compound	space group	case	measured	method	remark	result
AgHg2GaTe4	I-42m	-2.25% biaxial strain in the (001) plane	-	r2SCAN	-	cell parameter a 6.316 angstrom; c lattice constant 13.05 angstrom; crystal density 6.949 g/cm³; mean nearest-neighbour (NN) spacing 2.703 angstrom; minimum first-shell distance around Ag 2.769 angstrom; maximum first-shell bond length around silver 2.769 angstrom
PbSnS$_{2}$	Amm2, No. 38	biaxial ε$_{∥}$ = +1%, (001) plane	-	RS-DDH	-	calculated lowest direct bandgap 1.127 eV
In$_{3}$Se$_{4}$	R$\bar{3}$m, No. 166	-	a = 3.964, c = 39.59 Å (layered rhombohedral)	r2SCAN+D3(BJ)	-	cell parameter a 3.997 angstrom; c lattice constant 38.27 angstrom; crystal density 6.211 g/cm³; mean nearest-neighbour (NN) spacing 2.725 angstrom
KSbI$_{4}$	C2/m, No. 12	-	-	rev-vdW-DF2	-	incompressibility 12 GPa
PdPt5	C2/m	at 7.5 GPa	-	r2SCAN	-	cell parameter a 12.02 angstrom; lattice constant b 2.755 angstrom; c lattice constant 5.523 angstrom; crystal density 20.17 g/cm³; mean nearest-neighbour (NN) spacing 2.746 angstrom; minimum first-shell distance around Pt 2.742 angstrom
HRhS$_{2}$	Pmn2$_{1}$, No. 31	-	-	revPBE0	-	calculated lowest direct bandgap 2.345 eV; median optical transition energy E$_{med}$ 4.825 eV
C$_{6}$H$_{8}$N$_{2}$O$_{2}$	P2$_{1}$/c, No. 14	biaxial ε$_{∥}$ = +1%, (010) plane	-	rVV10	-	total energy per atom referenced to zero strain 0.202 meV per atom; ⟨σ$_{∥}$⟩ (tension positive) 0.374 GPa
Gd$_{3}$ZrO	P$\bar{4}$m2, No. 115	-	-	PBEsol	-	volume 22.1 Å³/atom
Mg$_{2}$Hg$_{2}$S$_{3}$Se	R$\bar{3}$m, No. 166	at the lattice parameters of Mg$_{2}$Sn$_{2}$S$_{3}$Se	-	PBEsol	-	average DOS within approximately ±0.2 eV of the Fermi level 0.231 states/eV per atom
HfTe$_{5}$	Cmcm, No. 63	-1.5% axial strain in the [100] direction	-	rev-vdW-DF2	-	total energy per atom referenced to zero strain 1.249 meV per atom; stress along the uniaxial loading direction (positive for tension) -0.896 GPa
LaPdSi$_{2}$	Cmcm, No. 63	-	-	HSE06	-	calculated band gap E$_{g}$ 0.00 eV
InPd$_{4}$BiSb$_{2}$	Cc, No. 9	-	-	HISS	doubtful: it includes the strain energy of another functional's geometry	energy relative to the Imm2 ordering -15.97 meV per atom
ScRuC$_{2}$	P4/nmm, No. 129	at the lattice parameters of ScFeC$_{2}$	-	PET-OMat-S (machine-learned potential)	-	G$_{Hill}$ 107.5 GPa; modulus of elasticity (Hill average) 293.4 GPa; second-order elastic constant C$_{11}$ 519.1 GPa; second-order elastic constant C$_{12}$ 353.5 GPa; second-order elastic constant C$_{13}$ 233.3 GPa; second-order elastic constant C$_{33}$ 591.0 GPa
Sn$_{3}$VSe$_{3}$Te$_{5}$	P3m1, No. 156	-	-	BEEF-vdW	doubtful: it includes the strain energy of another functional's geometry	ΔH$_{f}$ -0.07 eV atom⁻¹
CoGeO3	R32	no spin	-	PBEsol	-	average DOS within approximately ±0.4 eV of the Fermi level 0.667 states/eV per atom; energy difference ΔE relative to the calculation started from ferromagnetic (FM) order 348.5 meV per Co atom
Ta$_{2}$MoGe$_{2}$Si$_{4}$	C2, No. 5	external pressure of 12 GPa	-	PBEsol	-	volume 13.7 Å³/atom
Ag$_{2}$CdSnS$_{2}$Se$_{2}$	P1, No. 1	-	-	WC	doubtful: it includes the strain energy of another functional's geometry	energy relative to the Fmm2 ordering 79.23 meV per atom
IrSi$_{2}$	C2/m, No. 12	at the lattice parameters of IrGe$_{2}$	-	r2SCAN	-	average DOS within approximately ±0.2 eV of the Fermi level 0.325 states/eV per atom
Ga$_{2}$SeTe$_{2}$	Imm2, No. 44	[100] axis strained by +2.25%, remaining dimensions unchanged	-	HSE06	-	mean nearest-neighbour (NN) spacing 2.474 angstrom; minimum first-shell distance around Te 2.649 angstrom; maximum first-shell bond length around tellurium 2.689 angstrom
C$_{10}$H$_{4}$I$_{2}$N$_{4}$S$_{4}$	P2$_{1}$/c, No. 14	-	-	LDA	doubtful: it includes the strain energy of another functional's geometry	ΔH$_{f}$ 0.13 eV atom⁻¹
Rb2VBr5	I4mm	-0.8% uniaxial strain along [001]	-	r2SCAN	-	calculated band gap E$_{g}$ 0.00 eV
Ta$_{8}$Ge	I4/mmm, No. 139	-	-	PET-OMat-S (machine-learned potential)	-	volume 18.0 Å³/atom
Pb4SSe2Te	Cccm	-	-	PBEsol	doubtful	extinction coefficient at 589 nm 3.845
K$_{6}$ZnCdH$_{10}$	I$\bar{4}$2m, No. 121	biaxial ε$_{∥}$ = +1%, (001) plane	-	PBEsol	-	volume 17.8 Å³/atom